Q: What does LAK give for the (0 0 1) facet of AgP$_{2}$ (silver diphosphide) in P2$_{1}$/c (14.2 Å film)?
A: The conduction band minimum below the vacuum level is 5.0 eV.

Task: estimate the HSEsol result for the (0001) facet of geikielite (magnesium titanium trioxide) (18.7 Å film).
Answer: conduction band minimum below the vacuum level 1.5 eV

Task: estimate the HSEsol result for the (0 0 1) facet of PbF$_{2}$ (lead difluoride) in P2$_{1}$2$_{1}$2$_{1}$ (8.0 Å film).
Answer: conduction band minimum below the vacuum level 1.7 eV

Task: estimate the PBE+D3(BJ) result for a 2D sheet of GeSb$_{2}$S$_{2}$Te$_{2}$ (remark: doubtful).
Answer: conduction band minimum below the vacuum level 5.0 eV

Q: What does DFT (r2SCAN) give for the (0 1 0) facet of NaCuO$_{2}$ (sodium cuprate(III)) in C2/m (6.9 Å film)?
A: The conduction band minimum below the vacuum level is 3.5 eV.

Task: estimate the HSE06@PBE result for a (110) film of ZrSnS4 (about 8 Å thick ({100} on the underlying cubic axes)).
Answer: conduction band minimum below the vacuum level 4.9 eV

Task: estimate the HSE06@PBE result for a 2D sheet of ordered GaTe$_{0.5}$Se$_{0.5}$ in R3m (2 layers) (remark: doubtful).
Answer: conduction band minimum below the vacuum level 3.6 eV

Task: estimate the DFT (PBE) result for a (0 1 0)-oriented YSc$_{2}$N$_{3}$ surface in Immm (9.4 Å film).
Answer: conduction band minimum below the vacuum level 3.2 eV

As measured, SiO2 (phase not stated) has an electron affinity of 0.9 eV.
Task: estimate the DFT (PBE) result for a (1 0 0)-oriented alpha-cristobalite silicon(IV) oxide surface (10.1 Å film).
Answer: conduction band minimum below the vacuum level 4.2 eV

Task: estimate the DFT (LDA) result for a (10$\bar{1}$0)-oriented Sc$_{2}$AlN$_{3}$ surface in P$\bar{3}$m1 (13.4 Å film).
Answer: conduction band minimum below the vacuum level 3.5 eV

Q: What does DFT (PBE) give for a (0 1 0)-oriented CdZn$_{2}$O$_{3}$ surface in Imm2 (5.1 Å film)?
A: The conduction band minimum below the vacuum level is 4.8 eV.

Q: What does DFT (r2SCAN) give for a (1 1 0)-oriented chalcopyrite cadmium germanium diarsenide surface (12.6 Å film)?
A: The conduction band minimum below the vacuum level is 4.4 eV.

Task: estimate the DFT (PBEsol) result for a (1 1 0)-oriented LiSi$_{2}$N$_{3}$ surface in Cmc2$_{1}$ (4.6 Å film).
Answer: conduction band minimum below the vacuum level 2.0 eV

Q: What does DFT (PBE) give for a (11$\bar{2}$0)-oriented ordered Hg$_{0.5}$Zn$_{0.5}$Se$_{0.5}$Te$_{0.5}$ surface in R3m (8.8 Å film)?
A: The conduction band minimum below the vacuum level is 4.2 eV.

Task: estimate the optB88-vdW result for the (110) surface of GeSi3 in Pmma (6.9 Å film, hydrogen-capped).
Answer: conduction band minimum below the vacuum level 3.7 eV

Task: estimate the vdW-DF-cx result for the (100) surface of BaLi2GeS4 in I-42m (16.7 Å film).
Answer: conduction band minimum below the vacuum level 3.8 eV

Q: What does DFT (PBEsol) give for the (10$\bar{1}$0) facet of Al$_{2}$S$_{3}$ (aluminium sulphide) in R$\bar{3}$c (5.2 Å film)?
A: The conduction band minimum below the vacuum level is 3.8 eV.

Task: estimate the PBE0@PBE result for a (1 1 0)-oriented zinc-blende aluminum monophosphide surface (11.7 Å film).
Answer: conduction band minimum below the vacuum level 3.9 eV

Task: estimate the PBE+D3(BJ) result for Hg-site Zn (ZnHg) (site 2 of 2) in a sheet of Hg$_{6}$Si$_{2}$O$_{7}$ (16.7% Zn).
Answer: conduction band minimum below the vacuum level 3.5 eV

Q: What does DFT (PBEsol) give for the (11-20) surface of Si2CGe in P3m1 (6.8 Å film)?
A: The conduction band minimum below the vacuum level is 4.4 eV.

Q: What does DFT (PBEsol) give for the (001) surface of perovskite BaZrS3 in Pnma (13.9 Å film)?
A: The conduction band minimum below the vacuum level is 4.8 eV.

As measured, the (10-10) surface of ZnO (P63mc) has an electron affinity of 4.6 eV (single crystal, (10-10) face, sputtered and annealed, extrapolated to time zero after annealing, ARUPS).
Task: estimate the PW91 result for a (10$\bar{1}$0)-oriented wurtzite zinc monoxide surface (11.2 Å film).
Answer: conduction band minimum below the vacuum level 4.8 eV

Task: estimate the DFT (r2SCAN) result for a (1 0 0)-oriented TiVO$_{4}$ surface in I$\bar{4}$m2 (5.6 Å film) (remark: doubtful).
Answer: conduction band minimum below the vacuum level 4.8 eV

Task: estimate the DFT (PBE) result for a (1 0 1)-oriented ordered Ba$_{0.5}$Sr$_{0.5}$Cl$_{2}$ surface in P4/mmm (16.3 Å film).
Answer: conduction band minimum below the vacuum level 1.9 eV

Q: What does HSE06@PBE give for a (0 1 0)-oriented AgTlSe surface in Pnma (9.4 Å film)?
A: The conduction band minimum below the vacuum level is 3.5 eV.

Experimentally, AlN (P63mc) has an electron affinity of 1.9 eV.
Q: What does HSE06@PBE give for a (1 1 0)-oriented zinc-blende aluminium nitride surface (7.7 Å film)?
A: The conduction band minimum below the vacuum level is 2.8 eV.

Task: estimate the DFT (PBE) result for a (1 0 0)-oriented Sc$_{2}$InN$_{3}$ surface in C2/m (14.4 Å film).
Answer: conduction band minimum below the vacuum level 3.8 eV

Q: What does DFT (r2SCAN) give for a (1 1 1)-oriented diamond cubic elemental silicon surface in Fd$\bar{3}$m (15.7 Å film, hydrogen-capped)?
A: The conduction band minimum below the vacuum level is 3.8 eV.

Task: estimate the PBE+D3(BJ) result for a 2D sheet of HfSe$_{2}$ (hafnium(IV) selenide) in P6$_{3}$/mmc (2 layers).
Answer: conduction band minimum below the vacuum level 5.6 eV

Q: What does DFT (PBEsol) give for the (10$\bar{1}$0) facet of CuH (cuprous hydride) in P6$_{3}$mc (12.2 Å film)?
A: The conduction band minimum below the vacuum level is 4.0 eV.

Q: What does DFT (PBEsol) give for a (11$\bar{2}$0)-oriented ordered NaTa$_{0.5}$Nb$_{0.5}$O$_{3}$ surface in R$\bar{3}$ (5.5 Å film)?
A: The conduction band minimum below the vacuum level is 2.6 eV.

Q: What does HSE06@PBE give for a (0 1 0)-oriented SnSi$_{2}$Ge$_{3}$ surface in Imm2 (6.1 Å film, hydrogen-capped)?
A: The conduction band minimum below the vacuum level is 3.0 eV.